{"compound": "YCu2Zn3", "space_group": "P6/mmm", "system": "Ti substituting for Y, 1 in 6", "method": "vdW-DF2", "DOS near EF (about ±0.4 eV) [states/eV per atom]": 0.475}
{"compound": "CaNi4Sb2", "space_group": "P42/mnm", "system": "neutral hydrogen in an interstitial position, supercell size: 28 atoms", "method": "GGA-PBEsol", "DOS near EF (about ±0.4 eV) [states/eV per atom]": 0.788}
{"compound": "rock-salt chromium nitride", "method": "DFT-LDA", "remark": "not the ground state", "DOS near EF (about ±0.4 eV) [states/eV per atom]": 1.095, "spin polarisation of the electronic states near the Fermi level [%]": 48.35}
{"compound": "Cu2Sb2S5", "system": "free-standing 2D crystal", "method": "r²SCAN", "DOS near EF (about ±0.4 eV) [states/eV per atom]": 0.541}